Calculated properties

r²SCAN+U run on monoclinic PtFeNa₄O₆ in C2 finished: DOS-weighted average phonon frequency ωav = 312 cm⁻¹, Debye temperature from the mean phonon frequency = 599 K, maximum phonon gap = 0 cm⁻¹, zero-point vibrational energy = 58.0 meV per atom, heat capacity per unit mass at constant volume and 298 K = 0.556 J/g·K
r2SCAN run on AgScP2O7 in P21/c finished: average vibrational frequency of the silver atoms = 66 cm⁻¹, average vibrational frequency of the scandium atoms = 289 cm⁻¹, average vibrational frequency of the phosphorus atoms = 639 cm⁻¹, average vibrational frequency of the oxygen atoms = 510 cm⁻¹
r²SCAN+rVV10 run on monoclinic AlAgTeS in Cc finished: average vibrational frequency of the silver atoms = 73 cm⁻¹, average vibrational frequency of the aluminum atoms = 302 cm⁻¹, average vibrational frequency of the tellurium atoms = 112 cm⁻¹, average vibrational frequency of the sulfur atoms = 255 cm⁻¹
r2SCAN run on rhombohedral SrSn₄P₆O₂₄ in R3̄ finished: average vibrational frequency of the strontium atoms = 106 cm⁻¹, average vibrational frequency of the tin atoms = 215 cm⁻¹, average vibrational frequency of the phosphorus atoms = 657 cm⁻¹, average vibrational frequency of the oxygen atoms = 519 cm⁻¹
r²SCAN+rVV10 run on HgSnS in P21/m finished: DOS-weighted average phonon frequency ωav = 110 cm⁻¹, Debye temperature from the mean phonon frequency = 210 K, maximum phonon gap = 54 cm⁻¹, zero-point vibrational energy = 20.4 meV per atom, heat capacity per unit mass at constant volume and 298 K = 0.206 J/g·K
r²SCAN+U run on TmVO3 in Pnma finished: average vibrational frequency of the thulium atoms = 129 cm⁻¹, average vibrational frequency of the vanadium atoms = 316 cm⁻¹, average vibrational frequency of the oxygen atoms = 436 cm⁻¹
r²SCAN+U run on MgZnV4O10 in Amm2 finished: average vibrational frequency of the magnesium atoms = 307 cm⁻¹, average vibrational frequency of the zinc atoms = 165 cm⁻¹, average vibrational frequency of the vanadium atoms = 369 cm⁻¹, average vibrational frequency of the oxygen atoms = 444 cm⁻¹
r²SCAN+rVV10 run on monoclinic SnInTe₃ in C2/m finished: average vibrational frequency of the indium atoms = 93 cm⁻¹, average vibrational frequency of the tin atoms = 95 cm⁻¹, average vibrational frequency of the tellurium atoms = 86 cm⁻¹
r2SCAN run on Sr2(CN2)Cl2 in C2/m finished: average vibrational frequency of the strontium atoms = 123 cm⁻¹, average vibrational frequency of the carbon atoms = 859 cm⁻¹, average vibrational frequency of the nitrogen atoms = 559 cm⁻¹, average vibrational frequency of the chlorine atoms = 149 cm⁻¹
r2SCAN run on demartinite (potassium hexafluorosilicate) finished: average vibrational frequency of the potassium atoms = 125 cm⁻¹, average vibrational frequency of the silicon atoms = 566 cm⁻¹, average vibrational frequency of the fluorine atoms = 342 cm⁻¹
r²SCAN+rVV10 run on orthorhombic cesium selenocyanate in Pnma finished: average vibrational frequency of the cesium atoms = 57 cm⁻¹, average vibrational frequency of the carbon atoms = 718 cm⁻¹, average vibrational frequency of the nitrogen atoms = 514 cm⁻¹, average vibrational frequency of the selenium atoms = 107 cm⁻¹
r²SCAN+rVV10 run on tetragonal Hg₃MgTe₄ in I4̄2m finished: average vibrational frequency of the magnesium atoms = 226 cm⁻¹, average vibrational frequency of the mercury atoms = 58 cm⁻¹, average vibrational frequency of the tellurium atoms = 105 cm⁻¹
r²SCAN+rVV10 run on C8H9F8N4NiSb in P4/nmm finished: average vibrational frequency of the nickel atoms = 220 cm⁻¹, average vibrational frequency of the antimony atoms = 240 cm⁻¹, average vibrational frequency of the carbon atoms = 865 cm⁻¹, average vibrational frequency of the nitrogen atoms = 746 cm⁻¹, average vibrational frequency of the hydrogen atoms = 1643 cm⁻¹, average vibrational frequency of the fluorine atoms = 295 cm⁻¹
r2SCAN run on monoclinic W₂BaTeO₉ in P2₁ finished: average vibrational frequency of the barium atoms = 82 cm⁻¹, average vibrational frequency of the tungsten atoms = 188 cm⁻¹, average vibrational frequency of the tellurium atoms = 181 cm⁻¹, average vibrational frequency of the oxygen atoms = 457 cm⁻¹
r2SCAN run on cubic Sn₁₂SrNa₁₀ in I4̄3m finished: average vibrational frequency of the sodium atoms = 117 cm⁻¹, average vibrational frequency of the strontium atoms = 127 cm⁻¹, average vibrational frequency of the tin atoms = 94 cm⁻¹
r²SCAN+rVV10 run on PbFCl-type calcium hydride bromide finished: average vibrational frequency of the calcium atoms = 181 cm⁻¹, average vibrational frequency of the hydrogen atoms = 945 cm⁻¹, average vibrational frequency of the bromine atoms = 103 cm⁻¹